Computed values

## 1:5 reaction of gaseous MoO2Cl2 and SiH4 yielding one formula unit of solid MoSi2 plus SiCl2(g), 2 SiO(g) and 10 H2(g)
RPBE//rev-vdW-DF2 results
remark: this method missed its lab check, putting depositions too far uphill
electronic reaction energy: 1.98 eV
reaction free energy with each gas at 1 bar (200 °C): -2.28 eV
reaction free energy with each gas at 1 bar (300 °C): -3.08 eV
reaction free energy with each gas at 1 bar (400 °C): -3.90 eV

## HBr adsorbed on amorphous Si2N2O with 1.7 NH2, 3.4 OH and 3.4 NH per nm², coverage 0.85 per nm², intact
rev-vdW-DF2//r2SCAN+rVV10 results
remark: not checked against measurements; one small patch, and a learned potential made the glass; the surface is metastable, as it has a lower form; at best metastable, as a reacted form is lower in r2SCAN+rVV10
adsorption energy (negative if bound): -0.46 eV

## gaseous iPr, name: isopropyl radical
r2SCAN-D4//ωB97X-D3(BJ) results
adiabatic ionization energy: 7.42 eV

## Si-Si scission by NH2O⁻(aq) (Si model cluster: Si(OH)3-SiH3), 3 additional explicit water molecules, 1 M etchant, associative mechanism
LC-ωPBE-D3(BJ)/SMD//B3LYP-D4 results
remark: this method missed its lab check
Gibbs energy of the reactant complex relative to the separated reactants (25 °C): -28.9 kJ/mol
Gibbs energy of the first transition state relative to the separated reactants (Si-O forms, 25 °C): 13.1 kJ/mol
Gibbs energy of the first intermediate relative to the separated reactants (adduct, 25 °C): 2.4 kJ/mol
Gibbs energy of the second transition state relative to the separated reactants (Si-Si breaks, 25 °C): 27.8 kJ/mol
Gibbs energy of the second intermediate relative to the separated reactants (with the bond broken and a new group on the center, 25 °C): 2.9 kJ/mol
Gibbs energy of the third transition state relative to the separated reactants (H transfer, 25 °C): -1.1 kJ/mol

## cubic MgO in Fm-3m, primary O recoil, primary knock-on atom with 6 bonds to Mg, given 35.7 eV of kinetic energy along [0.59 -0.85 -1], 46° from head-on with a bonded neighbor, aimed 0.8 Å wide of the Mg atom 3.5 Å ahead, one 184-atom simulation at 0 K
r2SCAN molecular dynamics results
number of vacant Mg sites left: 0.00
number of vacant O sites left: 1
number of atoms left out of place (interstitial, shifted or on another element's site): 2
number of atoms that took a like atom's site: 1
final distance of the struck atom from its site: 2.9 Å

## a-InGaZnO4 (low density, 5.53 g/cc), O atom (bonded to 1 In, 1 Ga and 1 Zn; 3.35 Å from the defect) at interstitial H (charge +1; as a hydroxyl; nearest metals In at 2.6 Å, Ga at 2.6 Å, In at 3.0 Å, Ga at 3.0 Å and Zn at 3.5 Å)
LAK on r2SCAN geometries results
remark: such values missed their lab check; a learned potential made the glass; includes a lasting rearrangement of the glass
quadrupole coupling C_Q of ¹⁷O: 3.03 MHz

## polar orthorhombic (Pca21) Hf0.5Zr0.5O2 with Ga on 6.25% of the cation sites and F on 3.12% of the anion sites, zero external stress, random alloy modelled by one Hf15Zr15Ga2O62F2 SQS
HSE06 on r2SCAN+rVV10 geometries results
remark: not checked against measurements
calculated band gap (counting any defect levels): 5.71 eV

## β-Si3N4 in P63/m, P on Si's site next to a vacancy of N, charge 0, on the N site with 3 Si at 1.73 to 1.74 Å, atom: Si with 3 N at 1.75 to 1.80 Å, 1.6 Å from the defect
r2SCAN ΔSCF results
remark: such values missed their lab check; the frozen core may make Si's shifts 10 to 20% too large
core-level Si 2p binding-energy shift (relative to the perfect crystal): -0.67 eV
initial-state part of the Si 2p shift (relative to the perfect crystal): -0.14 eV
final-state (screening) part of the Si 2p shift (relative to the perfect crystal): -0.53 eV

## the gas-phase reaction CHCl3 → CHCl2 + Cl
CCSD(T)//PBE0-D3(BJ) results
bond dissociation enthalpy at 298 K: 305.0 kJ/mol

## Al-terminated γ-TiAl(110) slab with an adsorbed iodine atom
r2SCAN+rVV10//rev-vdW-DF2 results
remark: the same calculation in rev-vdW-DF2 missed its lab check on binding energies; the slab's lower magnetic state isn't used
harmonic free energy of adsorption at 10 Pa (200 °C): -1.62 eV
harmonic free energy of adsorption at 10 Pa (300 °C): -1.42 eV
harmonic free energy of adsorption at 10 Pa (400 °C): -1.22 eV

## reaction MoHCp(CO)* → MoH(CO)* + (Cp)* on Mo(110)
RPBE//rev-vdW-DF2 results
remark: this method puts whole depositions too far uphill
reaction energy (each species adsorbed separately): 0.66 eV

## NiSi2, close-packed A-step edge (square microfacet) on the (111) face, fluorite structure, unreconstructed, Si-Ni-Si trilayer-terminated terraces, single-layer step, vicinal (113) surface, terrace width 5.5 Å, most stable edge termination in PBEsol at mid-range chemical potentials, lowest-coordinated atom 5-fold Si, stoichiometric
PBEsol results
lowering of the step energy by relaxation (per period): 185 meV
number of missing neighbours per period (within 2.80 Å, beyond the terraces'): 2.67
step period: 3.81 Å
step height: 3.11 Å

## a shorted capacitor of wurtzite AlN (0001) between Pt(111) electrodes, 16 cation planes thick, fcc Pt strained to fit the film, abrupt single-domain model
r2SCAN+rVV10 results
remark: not checked against measurements; an electrode reconstructed
out-of-plane zero-field polarization of the structure in the film's middle (counted from the layered hexagonal structure): 135.2 μC/cm²
electric displacement field in the film's middle: 135.2 μC/cm²
out-of-plane strain in the film's middle (relative to the bulk at the same in-plane lattice): 0.0 %

## ferroelectric LiNbO3 in R3c, W on Li's site
HSE06 results
highest stable charge: 5 e
lowest stable charge: -1 e

## densified SiO2 glass, one NH3 molecule, closest guest–host pair H···O at 1.70 Å, in one cell's bottleneck, bounded by a ring of 6 Si plus 6 O and centred 2.05 Å from the nearest atom of the glass without the guest
transition-state theory on r2SCAN+rVV10 results
remark: not checked against measurements; the glass is a bond-switching model; may hold only below about 10^5 Pa; a lower path may be missing; uncertain by an order of magnitude or more; a real film may be far more permeable
log10 of the permeability in mol/(m s Pa) (that cell's, dilute gas, 25 °C): -48.3

## a-InGaZnO (In:Ga:Zn = 2:1:2), In atom (with a share of the trapped electrons; neighbours O at 2.18, 2.21, 2.21, 2.34 and 2.36 Å; nearest metal In at 2.90 Å; 2.64 Å from the defect) at interstitial H (charge -1; as a hydroxyl; nearest metals In at 2.6 Å, In at 2.6 Å, Zn at 2.7 Å, Zn at 2.8 Å and Zn at 3.0 Å)
r2SCAN results
remark: not checked against measurements; a learned potential made the glass; it may ionize in a larger cell; metals trap two of the electrons, and in HSE06 such forms are almost never as stable as charge +1; includes a lasting rearrangement of the glass; without the cell's charged background, about 0.2 eV higher per unit of positive charge; with the core hole its sign may differ
initial-state In 1s binding-energy shift (relative to its element's mean in the defect-free film): 0.06 eV
initial-state In 1s binding-energy shift (relative to the same atom without the defect): 0.14 eV

## tetragonal polymorph of Hf0.5Zr0.5O2 (P42/nmc) with cerium replacing 37.5% of the host cations, zero external stress, random alloy modelled by one Ce12Hf10Zr10O64 SQS
HSE06 results
remark: the same calculation in r2SCAN+rVV10 missed its lab check; the tetragonal cell is distorted, and is tetragonal only on average
mean static permittivity (at fixed strain): 33.5
lowest principal static permittivity (at fixed strain): 25.0
middle principal static permittivity (at fixed strain): 36.7
highest principal static permittivity (at fixed strain): 38.7

## amorphous Al2O3, reaction Al-O + HCl → Al-Cl + H-O of one molecule with one Al-O bond, at one 1.77 Å bond picked for a low transition state, with the attacked Al bonded to 4 O, and the leaving O to 3 Al at angles of 91° and 138° to the bond
PBE0-D3(BJ) on r2SCAN+rVV10 geometries results
remark: not checked against measurements; a learned potential made the glass; other bonds change too; the search is unsure in glasses with a metal
energy of the molecule beside the bond before it reacts (relative to the free gas and the empty glass): 0.37 eV

## conversion of adsorbed Mo(NH3)F6 to adsorbed Mo(NH2)(HF)F5 on Mo/N-terminated β-Mo2N(001)
rev-vdW-DF2 results
remark: this method missed its lab check; the program warned about an electronic state; only an estimate, as no saddle converged
activation barrier from the adsorbed reactant: 1.69 eV

## the first transition state in the aqueous cleavage of the Si-O bond of Si(OSiH3)(OH)F-OSiH3 (a cluster model of SiO2) by F⁻, 3 further explicit waters, etchant at 1 mol/L, associative path; at this point: Si-F forms
B3LYP-D4/C-PCM results
Si-O distance (bond to the leaving group): 1.627 Å
magnitude of the imaginary frequency: 147 cm-1
Si-F distance (forming bond): 2.369 Å
angle between the forming bond and the bond to the leaving group: 81 degrees

## gaseous Si(NH2)4, name: tetraaminosilane
binary-encounter-Bethe (BEB) theory on Hartree-Fock orbitals with an ωB97M-V threshold results
remark: not checked against measurements
peak total electron-impact ionization cross section: 13.3 Å²
electron energy at the peak of the ionization cross section: 77 eV

## the gas-phase dissociative electron attachment e⁻ + Si(OMe)3(OPh) → Si(OMe)2(OPh) + OCH3⁻
PBE0-D3(BJ)//ωB97X-D3(BJ) results
remark: not checked against measurements
thermochemical threshold energy at 0 K: 3.65 eV

## an isolated pair of neutral Ne and La atoms, lowest electronic state found, the interaction energy over the bare nuclei's repulsion
scalar-relativistic r2SCAN results
remark: not checked against measurements; r2SCAN's free La atom has a configuration that isn't the lowest in CCSD(T)
screening function (1.5 Å apart): 0.00243
screening function (1.6 Å apart): 0.00180
screening function (1.8 Å apart): 0.000968
screening function (2 Å apart): 0.000496
screening function (2.2 Å apart): 0.000241
screening function (2.4 Å apart): 0.000119

## a-InGaZnO (In:Ga:Zn = 1:2:1), O atom (of a hydroxyl; neighbours Ga at 2.03 Å (which has 5 O), Ga at 2.05 Å (5 O), Zn at 2.22 Å (5 O); H at 0.981 Å; 0.98 Å from the defect) at interstitial H (charge +1; as a hydroxyl; nearest metals Ga at 2.4 Å, Ga at 2.4 Å, Zn at 2.4 Å, Ga at 2.7 Å and Zn at 2.9 Å), 1 eV smearing, energy calibration from the experimental ZnO peak position
r2SCAN with half a core hole results
remark: such values missed their lab check; a learned potential made the glass
onset of the O K-edge absorption (where the cross-section reaches 0.25 Mb): 533.64 eV
centroid of the O K-edge absorption (over 528 to 548 eV): 540.40 eV
peak energy of the O K-edge absorption (1st of 3 peaks): 535.3 eV
peak energy of the O K-edge absorption (2nd of 3 peaks): 539.1 eV
peak energy of the O K-edge absorption (3rd of 3 peaks): 541.5 eV